Simulation summary

Within TASK, wurtzite BeO is found to have a computed VBM–CBM gap of 9.9 eV. As measured, it has a band gap of 10.5 eV.

Sn4SiTe5 in P1 was studied in HSE06 hybrid DFT, where its computed VBM–CBM gap equals 0.4 eV.

Na2BaS4 in #140 was studied in HSE06 hybrid DFT, where its computed VBM–CBM gap equals 2.5 eV.

Within vdW-DF-cx, Re2PS4I2 in #2 is found to have a computed VBM–CBM gap of 1.3 eV.

Na2PbNiO4 in #15 was studied in r2SCAN+U, where its computed VBM–CBM gap equals 1.4 eV.